{"formula": "SnGe₃", "sg": "R3m", "case": "under +0.5% of biaxial strain in the (0001) plane ({111} on the underlying cubic axes)", "xc": "PBEsol", "mean density of states in a window of roughly ±0.4 eV centred on EF [states/eV per atom]": 0.085}
{"formula": "CuAuSb", "sg": "Pmm2", "case": "neutral antimony self-interstitial (Sbᵢ), 24-atom cell", "xc": "PBEsol", "mean density of states in a window of roughly ±0.4 eV centred on EF [states/eV per atom]": 0.351}